Computed values

With DFT-PBEsol, we obtain for NbPt3 (space group P4/mmm) an elastic Debye temperature of 319.8 K.
With DFT-PBEsol, we obtain for ZnGa2SnN4 (space group I-42m) an elastic Debye temperature of 519.3 K.
Calculations on Al3BN2P2 (space group P-4m2) with DFT-r2SCAN yield an elastic Debye temperature of 840.0 K.
With DFT-PBEsol, we obtain for NaAuBaTe2 (space group P2/c) an elastic Debye temperature of 119.7 K.
Calculations on Ir2NiAu2 (space group R-3m) with DFT-PBEsol yield an elastic Debye temperature of 304.7 K.
With DFT-PBEsol, we obtain for WPt (space group Pmma) an elastic Debye temperature of 377.0 K.
With DFT-PBEsol, we obtain for LuY2Cu (space group P4/mmm) an elastic Debye temperature of 224.3 K.
Calculations on PbFCl-type lanthanum fluoride selenide with DFT-r2SCAN yield an elastic Debye temperature of 310.9 K.
With DFT-HSE06, we obtain for KLaSn2O6 (space group C2/m) an elastic Debye temperature of 347.8 K.
With DFT-PBEsol, we obtain for Ti2CuGe (space group P4/mmm) an elastic Debye temperature of 381.1 K.
Calculations on MgCd2HgTe4 (space group P3m1) with DFT-PBEsol yield an elastic Debye temperature of 153.8 K.
With DFT-PBEsol, we obtain for SrAlSn (space group P-6m2) an elastic Debye temperature of 276.1 K.
Calculations on magnesium selenide (space group Cmc21) with DFT-PBEsol yield an elastic Debye temperature of 238.3 K.
With DFT-PBEsol, we obtain for W3Ni2 (space group C2/m) an elastic Debye temperature of 366.3 K.
Calculations on SrCa2S3 (space group P-3m1) with DFT-PBEsol yield an elastic Debye temperature of 407.9 K.
With DFT-PBEsol, we obtain for ScTiP2 (space group P4/mmm) an elastic Debye temperature of 573.8 K.